[DFT (PBEsol)] β-Si3N4 (P63/m), neutral N vacancy (site 2 of 2), 28-atom cell: calculated widest gap in the density of states around EF = 1.197 eV, calculated occupied-unoccupied gap = 0.000 eV; vs expt.: undoped Si3N4 (amorphous): band gap = 5.0 eV (298 K)
[MACE-MPA-0+D3(BJ) (machine-learned potential)] H5As2PO10 (P-1): bulk modulus B0 = 30 GPa
[optB88-vdW] InGaAl2O6 (P1) (remark: doubtful): orientationally averaged effective hole mass (harmonic average) = 4.767 m₀
[WC] CrWB2 (Amm2), (010) slab, 9.1 Å slab (remark: doubtful): DOS within ~0.2 eV of EF = 0.618 states/eV per atom
[HSE06@PBE] beta-Ge3N4 (P63/m), (0001) surface, 4.6 Å film: valence band maximum below the vacuum level = 6.9 eV
[DFT (PBE)] Sb, (0001) film, about 11 Å thick, with tin in place of the outermost antimony: DOS within ~0.2 eV of EF = 0.557 states/eV per atom
[PET-OMAD-S (machine-learned potential)] PbCdSe2 (R-3m), Bi(Pb) center, 1 in every 7 substituted: energy of substitution = 0.4 eV
[DFT (PBE)] Ga2AlAs3 (I-4m2), (100) slab, 4.1 Å slab: valence band maximum below the vacuum level = 5.4 eV
[DFT (PBEsol)] Fe3WCo2Ni2 (Cmm2): DOS within ~0.4 eV of EF = 1.030 states/eV per atom, electron spin polarization in an energy window around EF = -4.95 %, largest on-site spin moment = 2.245 μ_B, enthalpy of mixing ΔH_mix from the Pmmm end members W2CoNi and Fe2CoNi = -12.57 meV atom⁻¹
[DFT-LDA] PbSiGe2 (P-4m2), B(Si) center, 1 in every 8 substituted: DOS within ~0.4 eV of EF = 0.182 states/eV per atom
[r2SCAN+D3(BJ)] Mg2Bi3SbO12 (Cmm2): formation enthalpy = -1.6 eV per atom
[DFT (PBEsol)] ordered Na1.5Li0.5CO3 (Cm): conduction-band effective mass = 0.67 m₀
[DFT (PBE)] Cs2ScInF6 (Fm-3m), (110) surface, 6.7 Å film: calculated Eg (direct) = 4.264 eV
[EAM (force field)] TaW2Mo2 (I4/mmm), (110) slab, 4.5 Å slab: surface formation energy = 2.2 J/m^2
[DFT (PBEsol)] Au3Ag (C2/m), O(i)× center, 36-atom simulation cell: DOS within ~0.4 eV of EF = 0.289 states/eV per atom
[PBE+D3] ordered In0.2Ga0.4Al0.4P (Cm) (remark: doubtful: it includes the strain energy of another functional's geometry): formation enthalpy = -0.5 eV per atom
[PBE+U+D3] ordered CuGa0.5Al0.5O2 (P-3m1), v(Al)× center, 32-atom simulation cell: total spin magnetic moment of the cell = 2.999 μ_B, largest on-site spin moment = 0.214 μ_B
[DFT (PBE)] WP, (100) film, about 9 Å thick, with Sb for the outermost P: DOS within ~0.2 eV of EF = 0.621 states/eV per atom
[r2SCAN+D3(BJ)] ZrSnS4 (P2/m), sheet, 1L: valence band maximum below the vacuum level = 6.9 eV
[SCAN] LaAu2 (Imma): DOS within ~0.4 eV of EF = 0.682 states/eV per atom
[DFT-LDA] KAlF4 (I-4m2): calculated Eg (direct) = 6.084 eV
[WC] TiO2 (Pnma), (001) surface, 18.0 Å film: electron affinity χ = 3.8 eV; vs expt.: TiO2 (phase not stated): electron affinity = 4.1 eV (from conduction band minimum versus vacuum)
[PET-OMat-S (machine-learned potential)] ordered In0.5Ga0.5As (P1), v(As)× center (site 3 of 6), supercell size: 24 atoms, reference: pure elements: formation energy = 2.2 eV
[DFT-LDA] SnCSi6 (Pm): formation enthalpy = 0.2 eV per atom
[PBEsol+D3(BJ)] SnO2 (I4/m), (100) slab, 5.3 Å slab: calculated Eg (direct) = 0.523 eV; vs expt.: bulk SnO2 (rutile, P42/mnm): band gap = 3.7 eV (0 K)
[DFT-LDA] CoAgAl2 (P4/mmm), (110) surface, 8.0 Å film (remark: doubtful: it includes the strain energy of another functional's geometry): surface formation energy = 1.7 J/m^2
[r2SCAN meta-GGA] delta-Al3Ni2 (P-3m1), Si substituting for Al (6-fold site), 1 in 18: DOS within ~0.4 eV of EF = 0.249 states/eV per atom
[PBE+D3(BJ)] alpha-quartz GeO2 (P3221), (0001) surface, 7.7 Å film: electron affinity χ = 5.6 eV
[DFT (PBE)] Al2CS (R-3m), (11-20) slab, 4.8 Å slab: mean NN distance = 2.042 angstrom, vertical distance between the film's topmost and bottommost nuclei = 3.679 angstrom, shortest interatomic distance = 1.652 angstrom
[DFT (PBEsol)] BaSi, (100) film, about 8 Å thick, with yttrium in place of the outermost barium: work function φ = 3.9 eV
[r2SCAN meta-GGA] Si3C (R-3m), P substituting for C, 1 in 8: energy of substitution = -0.5 eV
[DFT (PBE)] Hf3ZrN4 (Cm), neutral Hf vacancy (site 1 of 2), 40-atom cell: DOS within ~0.4 eV of EF = 0.270 states/eV per atom